Simulation summary

Ge5Te6 in C2/m, (11-1) surface | r2SCAN+D4 | surface energy σ: 0.33 J/m^2
cubic Tm4NiAl in F-43m, wavelength: 365, thickness: 10 | r2SCAN, from the optical spectrum | Drude plasma frequency: 1.79 eV
monoclinic Sc5Tc in C2/m | Meep, on r2SCAN | dense-line contrast of the mask: 94.3 % | mask-induced best-focus difference between two pitches: 14.1 nm
Mn3Co4Ga in P4/mmm | r2SCAN | incompressibility: 200 GPa
brownmillerite Sr2ScGaO5 | ensemble Monte Carlo (on r2SCAN's valleys corrected by HSE06) | maximum of the electron velocity–field curve: 1.78 10⁷ cm/s | electric field to reach 90% of the maximum electron drift velocity: 480 kV/cm | electron drift mobility in the field direction from Monte Carlo simulation: 120 cm²/Vs | electron ⟨E⟩ at 300 kV/cm: 0.082 eV | mean electron velocity over the first 50 nm of travel (E = 300 kV/cm): 1.322 10⁷ cm/s | electron drift velocity at 300 kV/cm: 1.36 10⁷ cm/s
cubic Co8N in Fm-3m | r2SCAN | E_form: 0.08 eV/atom
HfNbAs in Pnma, (112) surface | r2SCAN | surface energy σ: 1.88 J/m^2
BaNi5Sb3 in Cmcm | r2SCAN, with independent particles | film extinction coefficient at 365 nm: 1.46 | film n at 365 nm: 2.22
sulvanite-type copper tantalum telluride | an optimally tuned hybrid (PBE-based) | tuned short-range Fock exchange fraction α: 24.9 % | position variance ⟨r²⟩ − ⟨r⟩² of the tuning Wannier function: 3.47 Å²
monoclinic Cd3SbCl3 in Pm | r2SCAN+rVV10 | total magnetic moment per atom: 0.00 Bohr magnetons per atom
monoclinic Sr4Ta25O40 in P2/m | r2SCAN, for the best-conducting or the mean polarisation (remark: above a zero of ε1 at 0.73 eV that is too damped to count) | lowest plasmon energy for the most conductive or the average polarisation: 13.95 eV
tetragonal CuZn2AlTe4 in I-4 | r2SCAN | electronic contribution to the dielectric constant: 8.21 | min ω_opt(Γ): 60 1/cm | maximum phonon frequency ω_max at Γ (with NAC): 325 1/cm | average frequency ω_avg of the polar lattice vibrations: 185 1/cm
rhombohedral Ca3GeN3 in R-3, temperature: 300, mass of: Ge, mass: 28.1 | Boltzmann equation in r2SCAN, with Ge's mass set to 28.1 | share of κ_lat due to interband phonon tunnelling at 300 K (r2SCAN, Boltzmann equation, mass substitution on one element): 5.49 % | four-phonon contribution to the total scattering rate of heat-carrying phonons at 300 K with one element's mass modified (BTE, r2SCAN): 4.5 % | κ-weighted median phonon MFP at 300 K with mass substitution on one element (Boltzmann transport, r2SCAN meta-GGA): 48.2 nm | κ_L along a at 300 K (BTE, r2SCAN, one element's mass modified): 7.07 W/m·K | b-direction κ_ph at 300 K from the Peierls–Boltzmann equation at the r²SCAN level, with one element assigned a different atomic mass: 7.07 W/m·K | lattice thermal conductivity along the c axis at 300 K (BTE, r2SCAN, one element's mass modified): 6.26 W/m·K
orthorhombic Sr3Ga2O6 in Cmce | r2SCAN | total magnetic moment per atom: 0.00 Bohr magnetons per atom
monoclinic CsK2SnTe3 in P21/c | r2SCAN+rVV10 | crystal density: 4.05 g/cm³ | ΔE vs. competing phases: 6 meV/atom | E_coh: 2.95 eV/atom
Ga11O15N in P1 | HSE06 | E_form: -1.81 eV/atom